{"compound": "amorphous InGaZnO4 of low density (5.53 g/cm³)", "system": "O atom (bonded to 1 In and 2 Ga; 2.75 Å from the defect) at an O vacancy holding one H (charge -1; as H on metal; the missing O was bonded to 2 In and 1 Ga; nearest metals In at 1.9 Å, Ga at 1.9 Å, In at 2.1 Å, Zn at 3.9 Å and Zn at 3.9 Å)", "method": "HSE06 on r2SCAN geometries", "remark": "such values missed their lab check; a learned potential made the glass; metals trap two of the electrons, and in HSE06 such forms are almost never as stable as charge +1", "quadrupole coupling C_Q of ¹⁷O [MHz]": 4.57}